Simulation summary

r2SCAN gives LaPd2In3 in P6/mmm, No. 191 a volume-normalized absorption cross section of a small nanosphere in water (400–700 nm) of 21 μm²/μm³ and a volume-normalized absorption cross section of a small nanosphere in water (700–1350 nm) of 7.1 μm²/μm³.
r2SCAN gives ScAl2 in P63/mmc, No. 194 (remark: metallic, and in good metals electrons carry most of the heat) an electronic heat conductivity λ_e at 300 K by the Wiedemann–Franz–Lorenz law of 45 W m⁻¹ K⁻¹, a bulk-to-shear modulus ratio of 1.29, a longitudinal wave velocity of 7.96 km s⁻¹, a sound velocity v_T (shear mode) of 4.91 km s⁻¹, a mean acoustic wave velocity of 5.42 km s⁻¹, a characteristic Debye temperature Θ of 616 K and a glass limit of κ_lat of 1.4 W m⁻¹ K⁻¹.